First-principles data

Formula  Symmetry  Method  Result
Co2LaB6  Immm  r²SCAN  electron occupation of the 2p subshell per boron atom 2.5; barycentre of the filled part of the B 2p band referenced to the Fermi energy -5.13 eV
Ru3Pt  P-6m2  r²SCAN  electron occupation of the 4d subshell per ruthenium atom 7.1; barycentre of the filled part of the Ru 4d band referenced to the Fermi energy -3.33 eV; electron occupation of the 5d subshell per platinum atom 8.8; barycentre of the filled part of the Pt 5d band referenced to the Fermi energy -4.00 eV
Sn4PdLa2  Amm2  r²SCAN  electron occupation of the 5d subshell per lanthanum atom 2.1; barycentre of the filled part of the La 5d band referenced to the Fermi energy -2.03 eV; electron occupation of the 4f subshell per lanthanum atom 0.1; barycentre of the filled part of the La 4f band referenced to the Fermi energy -1.34 eV; electron occupation of the 4d subshell per palladium atom 9.3; barycentre of the filled part of the Pd 4d band referenced to the Fermi energy -3.51 eV
C20H23N3O7  P1  r²SCAN+rVV10  electron occupation of the 2p subshell per carbon atom 2.6; band center ε_2p − E_VBM of occupied C states -5.27 eV; electron occupation of the 1s subshell per hydrogen atom 0.6; band center ε_1s − E_VBM of occupied H states -6.32 eV; electron occupation of the 2p subshell per oxygen atom 4.6; band center ε_2p − E_VBM of occupied O states -4.26 eV
Am2O6S  C2/c  r²SCAN  electron occupation of the 2p subshell per oxygen atom 4.8; barycentre of the filled part of the O 2p band referenced to the Fermi energy -4.95 eV
Hg3Te2Se  Imm2  r²SCAN+rVV10  electron occupation of the 5d subshell per mercury atom 10; barycentre of the filled part of the Hg 5d band referenced to the Fermi energy -7.02 eV; electron occupation of the 5s subshell per tellurium atom 1.9; barycentre of the filled part of the Te 5s band referenced to the Fermi energy -11.35 eV; electron occupation of the 5p subshell per tellurium atom 4.8; barycentre of the filled part of the Te 5p band referenced to the Fermi energy -2.46 eV
MnMgB4  Cmmm  r²SCAN  electron occupation of the 3d subshell per manganese atom 5.7; barycentre of the filled part of the Mn 3d band referenced to the Fermi energy -3.22 eV; electron occupation of the 2p subshell per boron atom 2.8; barycentre of the filled part of the B 2p band referenced to the Fermi energy -5.09 eV
AuPt2PdSc4  R-3m  r²SCAN  electron occupation of the 3d subshell per scandium atom 1.8; barycentre of the filled part of the Sc 3d band referenced to the Fermi energy -2.73 eV; electron occupation of the 4d subshell per palladium atom 9.3; barycentre of the filled part of the Pd 4d band referenced to the Fermi energy -3.61 eV; electron occupation of the 5d subshell per platinum atom 9.0; barycentre of the filled part of the Pt 5d band referenced to the Fermi energy -3.75 eV
C2H4N6O4  P-1  r²SCAN+rVV10  electron occupation of the 2p subshell per carbon atom 2.4; band center ε_2p − E_VBM of occupied C states -5.03 eV; electron occupation of the 1s subshell per hydrogen atom 0.5; band center ε_1s − E_VBM of occupied H states -6.52 eV; electron occupation of the 2p subshell per oxygen atom 4.4; band center ε_2p − E_VBM of occupied O states -2.81 eV
AgBiO5Se  C2/c  r²SCAN  electron occupation of the 4d subshell per silver atom 9.9; band center ε_4d − E_VBM of occupied Ag states -2.61 eV; electron occupation of the 6s subshell per bismuth atom 1.8; band center ε_6s − E_VBM of occupied Bi states -9.22 eV; electron occupation of the 6p subshell per bismuth atom 1.2; band center ε_6p − E_VBM of occupied Bi states -5.04 eV
Co3VSc2  R-3m  r²SCAN  electron occupation of the 3d subshell per scandium atom 2.0; barycentre of the filled part of the Sc 3d band referenced to the Fermi energy -1.99 eV; electron occupation of the 3d subshell per vanadium atom 4.0; barycentre of the filled part of the V 3d band referenced to the Fermi energy -2.11 eV; electron occupation of the 3d subshell per cobalt atom 7.9; barycentre of the filled part of the Co 3d band referenced to the Fermi energy -1.88 eV
PtCuSe4  C2/m  r²SCAN+rVV10  electron occupation of the 3d subshell per copper atom 9.5; barycentre of the filled part of the Cu 3d band referenced to the Fermi energy -3.29 eV; electron occupation of the 5d subshell per platinum atom 8.4; barycentre of the filled part of the Pt 5d band referenced to the Fermi energy -4.22 eV; electron occupation of the 4p subshell per selenium atom 4.3; barycentre of the filled part of the Se 4p band referenced to the Fermi energy -3.69 eV